DFT results

compound; theory; remark; result
orthorhombic LaInO₃(001) on cubic TiPtGe(110); r²SCAN+rVV10; -; "interface separation energy 2.79 J m-2; shortest nearest-neighbour distance across the interface 1.88 Å; interface dipole potential step ΔV -1.58 eV"
P2/c GdTaO4(001) on I-4 Cu2ZnSnS4(100); r²SCAN+rVV10; -; "interface separation energy 0.917 J m-2; shortest nearest-neighbour distance across the interface 1.94 Å; interface dipole potential step ΔV 0.395 eV"
cubic Ge(110) on orthorhombic inverse perovskite Sr₃SiO(001), lattice match 2; r²SCAN+rVV10; -; "interface separation energy 1.72 J m-2; shortest nearest-neighbour distance across the interface 2.28 Å; interface dipole potential step ΔV 2.48 eV"
C2/c Y2SiO5(11-1) on R-3c CaCO3(10-14); r²SCAN+rVV10; -; "interface separation energy 1.26 J m-2; shortest nearest-neighbour distance across the interface 2.21 Å; interface dipole potential step ΔV -0.243 eV"
NaCl-type TbTe(100) on cubic MnO(100); r²SCAN+rVV10; this method failed a lab check: work of separation; interface separation energy 0.941 J m-2
Im-3m Ra(110) on P4/mmm FePt(100); r²SCAN+rVV10; -; "interface separation energy 2.61 J m-2; shortest nearest-neighbour distance across the interface 3.01 Å; ΔΦ (Ra relative to FePt) -2.40 eV"
Im-3m Ta(110) on Im-3m Fe(110); r²SCAN+rVV10; -; "interface separation energy 5.20 J m-2; shortest nearest-neighbour distance across the interface 2.59 Å; ΔΦ (Ta relative to Fe) -0.0634 eV"
Pm-3n Nb3Pt(100) on Fm-3m TaN(100); r²SCAN+rVV10; -; "interface separation energy 3.36 J m-2; shortest nearest-neighbour distance across the interface 2.20 Å; ΔΦ (Nb₃Pt relative to TaN) 1.49 eV"